We ran DD-PBE0 on HSE06 geometries on the Cu–Hf complex (Cu_{i}–Hf_{Si}) in α-quartz silicon(IV) oxide (P3221) (charge +2, spin 1/2, about C1 symmetry, nucleus: Si with 4 O at 1.57 to 1.68 Å, 2.77 Å from the atom with the most spin) and found that its net spin on the atom (in its Voronoi cell) is 0.000 electrons.
We ran r2SCAN on interstitial hydrogen in amorphous indium hafnium oxide (In:Hf = 5:1) (EF at CBM, ½H2 as reference state, 155-atom structure no. 3) (remark: a learned potential made the glass; not checked against measurements) and found that its formation energy at the most stable site (charge +1) is -1.02 eV and its formation energy at the most stable site (charge -1, counting only the hydride at -1) is 0.97 eV.
We ran HSE06 + transition-state theory with a kT/h prefactor on a regular Si-Ge bond near the interface of SiO2 on Ge(001) (0.2 Å into the amorphous SiO2 from interface 2, total charge +1, reaction: Si-H-Ge → Si-Ge + H on a nearby anion) (remark: one path at one site in one model; an end point may not be fully relaxed; more than one step, with one saddle converged; not checked against measurements) and found that its log10 of the zero-point-corrected forward rate per second (at 125 °C) is -0.9 and its log10 of the zero-point-corrected forward rate per second (at 400 °C) is 5.0.
When an N vacancy with added H and F near the interface of Si3N4 on Si(001) (z = 0.1 Å into Si, with z = 0 at interface 1) is calculated with TASK (remark: one site in one model; one charge is only metastable; the same calculation in HSE06 missed its lab check), the transition level above valence band of Si (0/-1) is 1.18 eV.